HSE06 gives Na1 Se1 Tl1 in P4/nmm, tetragonal a computed E_g^dir of 1.78 eV.
r2SCAN gives La1 Pt1 Sb1 in F-43m, cubic a computed E_g^dir of 0.31 eV.